First-principles data

At the PBEsol on r²SCAN+rVV10 geometries level, a freestanding (001)-oriented Hf0.5Zr0.5O2 thin film 6 cation layers thick, cut from the ferroelectric orthorhombic Pca2_1 phase (polar axis c, Hf and Zr in alternate planes, with 2 HF taken up on each face per 26 Å² cell, faces named by its polarization as cut) (remark: not checked against measurements; the film left that phase as it relaxed, and what it became depends on the search) shows a surface excess energy per unit area relative to the parent crystal and gaseous HF at 0 K, averaged over both sides of -1.018 J/m² and a total energy referenced to the bulk monoclinic (P21/c) crystal and isolated HF molecules at T = 0 K of -224.3 meV per cation. At the r²SCAN on r²SCAN+rVV10 geometries level, a freestanding HfO2 membrane with (112) faces and 8 cation layers, derived from the tetragonal P42/nmc polymorph (indexed on a 3.6 × 3.6 × 5.2 Å cell, at +3% biaxial strain, bare) (remark: not checked against measurements; the film left that phase as it relaxed, and what it became depends on the search) shows a slab excess energy over the equally strained bulk, divided by the combined area of both faces of 1.361 J/m², an energy relative to the unstrained bulk monoclinic (P21/c) phase of 594.4 meV per cation and a magnitude of the vacuum potential step across the slab of 0.00 eV. At the HSE06 on r²SCAN+rVV10 geometries level, a (001)-cut slab of θ-Al2O3 (C2/m) with 2 cationic layers and vacuum on both sides (indexed on a 11.8 × 2.9 × 5.6 Å cell, bare) (remark: not checked against measurements; the film left that phase as it relaxed, and what it became depends on the search) shows a slab energy in excess of the bulk crystal divided by the total area of both surfaces of 1.019 J/m², an energy relative to the bulk α (corundum, R-3c) phase of 588.3 meV per cation and a magnitude of the vacuum potential step across the slab of 0.00 eV. According to r²SCAN+rVV10, a freestanding (101)-oriented ZrO2 thin film 8 cation layers thick, cut from the ferroelectric orthorhombic Pca2_1 phase (polar axis c, with 3 × (O added as a peroxide) on each face per 37 Å² cell) (remark: not checked against measurements; includes the effect of the field from its faces' net charge) has a surface excess energy per unit area relative to the parent crystal and gaseous O2 at 0 K, averaged over both sides of 2.347 J/m², a total energy referenced to the bulk monoclinic (P21/c) crystal and isolated O2 molecules at T = 0 K of 713.8 meV per cation and a surface peroxide formation energy E_f per extra O atom (bare slab reference, O2 reservoir, negative if favorable) of 0.158 eV.